Calculated properties

Compound, Symmetry, Theory, ρ × λ (worst axis) [×10⁻¹⁶ Ω m²]
MoNb₂Ti₄, No. 2, r2SCAN meta-GGA, 14.2
HfNb2Ga4, I4/mmm, r2SCAN meta-GGA, 33.9